Formula & Theory & Remark & Result \\
\hline
Pd$_2$Ge (10$\bar{1}$0) [P$\bar{6}$2m]/PtSi (011) [Pnma] junction & r2SCAN+rVV10 & - & work of separation 2.58 J/m²; shortest distance across 2.30 Å; contact potential -0.31 eV \\
Ag(111) on YOF(0001) (rhombohedral oxyfluoride structure) & r2SCAN+rVV10 & this method failed a lab check: a work of adhesion's change between two substrates & work of separation 0.44 J/m²; work of adhesion (at most twice the metal's surface energy) 0.44 J/m²; contact angle 130 degrees \\
PbF$_2$ (110) [Fm$\bar{3}$m]/Li$_3$NbO$_4$ (110) [I$\bar{4}$3m] junction & r2SCAN+rVV10 & - & work of separation 0.77 J/m²; shortest distance across 1.90 Å; interface dipole -0.46 eV \\
CoAl(110) on HfO2(210) (polar orthorhombic hafnia structure) & r2SCAN+rVV10 & this method failed a lab check: a work of adhesion's change between two substrates & work of separation 1.36 J/m²; work of adhesion (at most twice the metal's surface energy) 1.36 J/m²; contact angle 119 degrees \\
Fm-3m ThP(100) on R-3c InF3(11-20) & r2SCAN+rVV10 & this method failed a lab check: work of separation & work of separation 1.94 J/m² \\
Ti (0001)/Ta-terminated TaN (10$\bar{1}$2) (tungsten carbide structure) interface & r2SCAN+rVV10 & this method failed its lab check & work of separation 4.15 J/m²; work of adhesion (at most twice the metal's surface energy) 4.15 J/m²; contact angle 43 degrees \\
MoN (10$\bar{1}$0) [P6$_3$mc]/MgO (100) [Fm$\bar{3}$m] junction & r2SCAN+rVV10 & this method failed a lab check: work of separation & work of separation 1.77 J/m² \\
HfS$_2$ (0001) [P$\bar{3}$m1]/Ca$_2$AsI (10$\bar{1}$4) [R$\bar{3}$m] junction & r2SCAN+rVV10 & - & work of separation 0.39 J/m²; shortest distance across 3.05 Å; interface dipole 1.02 eV \\